Calculated properties

amorphous form of InGaZnO₄, In atom (bonded to 6 O; 3.75 Å from the defect) at an O vacancy (charge 0; the missing O was bonded to 3 In and 1 Zn; nearest metals In at 1.3 Å, In at 2.1 Å, Zn at 2.2 Å, In at 2.9 Å and Ga at 3.0 Å) | HSE06 on r2SCAN geometries (remark: such values missed their lab check, which had only other elements; a learned potential made the glass) | C_Q (e²qQ/h) of ¹¹⁵In 239 MHz